UCl₃·6H₂O [P2/c]; r2SCAN+rVV10 (remark: without LO-TO splitting); highest zone-center phonon 3608 cm⁻¹
TiTe₂ [R3̄m]; r2SCAN+rVV10 (remark: has imaginary modes; without LO-TO splitting); highest zone-center phonon 265 cm⁻¹
MnZrSe₃ [C2/m]; DFT (r2SCAN) (remark: without LO-TO splitting); highest zone-center phonon 229 cm⁻¹
Ba₃Ru₂IrO₉ [R3̄m]; DFT (r2SCAN) (remark: has imaginary modes; without LO-TO splitting); highest zone-center phonon 630 cm⁻¹
Ca₂AlSbO₆ [P2₁/c]; DFT (r2SCAN) (remark: without LO-TO splitting); highest zone-center phonon 782 cm⁻¹
AgMgGaTe₃ [Cm]; r2SCAN+rVV10 (remark: without LO-TO splitting); highest zone-center phonon 269 cm⁻¹
CaMoO₃ [C2/c]; r2SCAN+U (remark: has imaginary modes; without LO-TO splitting); highest zone-center phonon 744 cm⁻¹
Sr₂Mn₂OSe₂F₂ [I4/mmm]; DFT (r2SCAN) (remark: without LO-TO splitting); highest zone-center phonon 433 cm⁻¹
Mg₃(AsO₄)₂ [P2₁/c]; DFT (r2SCAN) (remark: without LO-TO splitting); highest zone-center phonon 933 cm⁻¹
Ba₂Zn₂Bi₂O [P6₃/mmc]; r2SCAN+rVV10 (remark: without LO-TO splitting); highest zone-center phonon 530 cm⁻¹
LaCr₃(BO₃)₄ [R32]; r2SCAN+U (remark: without LO-TO splitting); highest zone-center phonon 1343 cm⁻¹
BiScCr₂O₆ [R3]; r2SCAN+U (remark: without LO-TO splitting); highest zone-center phonon 686 cm⁻¹